Computed values

ordered Zn0.5Hg0.5S0.5Te0.375Se0.125 (P3m1)
functional: DFT-LDA
remark: doubtful: it includes the strain energy of another functional's geometry
formation energy referenced to the P3m1 phases of ZnHgSSe and ZnHgSTe: 1.827 meV/atom